First-principles data

Pt₃Ag₄ (R3, #146); PBEsol; near-Fermi-level density of states (DOS, window half-width ≈ 0.4 eV): 0.666 states/eV per atom
X2-Sc₂SiO₅ (C2/c, #15), neutral Si interstitial, 32 atoms/cell; HSE06 (remark: doubtful); calculated largest spacing between adjacent energy levels near the Fermi level: 2.299 eV